DFT results

Q: What does hybrid DFT (HSE06) give for the (0 0 1) surface of HfPd8Al2 intermetallic (space group Immm, No. 71) (12.2-Å-thick slab) (remark: doubtful)?
A: The WF is 4.66 eV.

Task: estimate the r2SCAN+SOC result for the (010) surface of Nb8Ir (space group Fmmm) (9.7 Å film).
Answer: WF 3.91 eV

Q: What does hybrid DFT (HSE06) give for the (1 1 0) surface of Co5CuGa4 intermetallic (space group P4/mmm, No. 123) (4.0-Å-thick slab) (remark: doubtful)?
A: The WF is 4.55 eV.

Q: What does r2SCAN+D3(BJ) give for a sheet of titanium sulfide TiS5 (space group Cmcm, No. 63) (number of layers: 1) (remark: doubtful)?
A: The WF is 5.23 eV.

Q: What does DFT-PBEsol give for the (100) surface of CaMgCu (space group Pbcm) (5.7 Å film)?
A: The WF is 2.90 eV.

Q: What does DFT-PBEsol give for the (11-20) surface of Mn2IrN (space group P-6m2) (9.2 Å film) (remark: doubtful)?
A: The WF is 4.50 eV.

Q: What does DFT-PBEsol give for a (110) film of IrRhZnSn (about 9 Å thick, with Ru for the outermost Ir)?
A: The WF is 4.78 eV.

Task: estimate the hybrid DFT (HSE06) result for the (0 1 0) surface of manganese chromium tantalum oxide MnCr2TaO8 (space group Cmmm, No. 65) (9.6-Å-thick slab) (remark: not the ground state).
Answer: WF 7.10 eV

Task: estimate the hybrid DFT (HSE06) result for a (100) film of titanium rhodium silicide TiRhSi (around 12 angstroms thick, outermost titanium swapped out for hafnium).
Answer: WF 3.02 eV

Q: What does optPBE-vdW give for the (110) surface of RuIrO4 (space group I41md) (6.7 Å film)?
A: The WF is 6.01 eV.

Task: estimate the DFT-PBEsol result for the (100) surface of Cr2AlB2 (space group Cmmm) (8.7 Å film).
Answer: WF 4.31 eV

Q: What does DFT (r2SCAN) give for a (100) film of NiAl2 intermetallic (roughly 13 Å in thickness, corresponding to a {111} face of the cubic parent)?
A: The WF is 4.49 eV.